Relaxed structures from a DFT study of the gas-phase abstraction Ni(Me-amd)2 + H → Ni(CH3NC(CH3)NCH2)(Me-amd) + H2; Me-amd: N,N'-dimethylacetamidinate

They can include metastable forms and fragments. Learned potentials proposed many of the starting structures.

The reactants' complex (8 C, 19 H, 4 N and 1 Ni atoms, doublet), relaxed in ωB97X-D3(BJ):
32
pbc="F F F"
Ni 0.252 0.342 -1.129
C -2.105 -1.43 0.144
H -3.171 -1.641 -0.06
H -1.542 -2.355 -0.049
H -2.001 -1.195 1.22
N -1.585 -0.39 -0.714
C -1.952 0.869 -0.597
C -3.073 1.373 0.27
H -3.555 2.253 -0.178
H -2.667 1.674 1.25
H -3.829 0.595 0.436
N -1.115 1.673 -1.273
C -1.106 3.106 -1.081
H -2.078 3.556 -1.349
H -0.866 3.406 -0.044
H -0.345 3.546 -1.74
C 2.25 -1.981 -1.872
H 2.448 -2.977 -1.437
H 1.702 -2.142 -2.812
H 3.227 -1.527 -2.133
N 1.464 -1.152 -0.997
C 1.725 -0.965 0.296
C 2.691 -1.826 1.068
H 2.672 -1.594 2.14
H 3.715 -1.668 0.695
H 2.45 -2.892 0.933
N 1.049 0.053 0.775
C 1.014 0.439 2.162
H 0.588 -0.344 2.819
H 0.376 1.33 2.266
H 2.01 0.709 2.561
H 1.357 1.154 -1.57
